Simulation summary

* Sr5Al5Sn (space group P-6m2): the Boltzmann equation for a metal (on r²SCAN's electron-phonon coupling, with PBEsol's spin-orbit correction) mean free path of electrons at 300 K in r2SCAN, with any correction for spin-orbit coupling 6.3 nm, phonon-limited resistivity at 300 K in r2SCAN, with any correction for spin-orbit coupling 61.49 μΩ cm, resistivity at 300 K of a square wire 8 nm wide in r2SCAN, with any correction for spin-orbit coupling 90.1 μΩ cm, Drude lifetime of the electrons at 300 K 12.7 fs, ratio of the highest to the lowest resistivity by direction in r2SCAN, with any correction for spin-orbit coupling 1.08, phonon-limited resistivity at 300 K along the best direction in r2SCAN, with any correction for spin-orbit coupling 60.02 μΩ cm
* layered perovskite distrontium ruthenate (space group I4/mmm): Meep, on r²SCAN wire-grid extinction ratio at 248 nm 9.3 dB, wire-grid transmittance at 248 nm 68 %